DFT results

Task: estimate the LDA on PBEsol geometries result for Ar randomly substituted for Ir in Ir (No. 225) (2.9 defects per 100 lattice sites).
Answer: N(EF) 0.91 states/(eV atom)

Task: estimate the PBEsol on rescaled r2SCAN geometries result for a free-standing (100) nanofilm (thickness 0.23 nm) of HfN (No. 225) (1-atomic-layer slab) (remark: functionals differ widely on its moments).
Answer: N(EF) 0.789 states/(eV atom)

Task: estimate the RPBE on rescaled r2SCAN geometries result for a free-standing 1.17 nm thick (10-10) film of Ru (P63/mmc) (10 atomic layers, both faces Ru-terminated and cut 0.78 Å above the next layer, with 8.7 F atoms/nm² adsorbed in an ordered layer on the top face) (remark: functionals differ widely on its moments).
Answer: Fermi-level DOS normalized per conductor atom 1.25 states/(eV atom)

Task: estimate the RPBE on rescaled r2SCAN geometries result for a free-standing (110) nanofilm (thickness 1.21 nm) of Rh (No. 225) (slab of 9 atomic layers, ordered H adlayer (9.8 atoms/nm²) on the top surface) (remark: functionals differ widely on its moments).
Answer: Fermi-level DOS normalized per conductor atom 1.51 states/(eV atom)

Q: What does RPBE on rescaled r2SCAN geometries give for a free-standing (111) nanofilm (thickness 0.38 nm) of TaN (No. 225) (atomic layers: 3, termination: Ta on both faces)?
A: The N(EF) is 0.437 states/(eV atom).

Task: estimate the r2SCAN meta-GGA result for a free-standing 0.47 nm thick (110) film of TaC (Fm-3m) (3 atomic layers) (remark: magnetic here, unlike the bulk, perhaps spuriously).
Answer: N(EF) 0.403 states/(eV atom)

Q: What does r2SCAN meta-GGA give for a free-standing (0001) nanofilm (thickness 1.28 nm) of WC (No. 187) (thickness 9 atomic layers, two W-terminated surfaces, plus an ordered top-side H adlayer, areal density 6.8 at./nm²)?
A: The Fermi-level DOS normalized per conductor atom is 0.261 states/(eV atom).

Task: estimate the r2SCAN meta-GGA result for a free-standing [10-10] nanowire (d = 0.56 nm) of Al3Ir (No. 194) (12 atoms per unit cell, composition Al9Ir3) (remark: partly reconstructed from the ideal cut).
Answer: N(EF) (with broadening, EF within the gap) 0.213 states/(eV atom)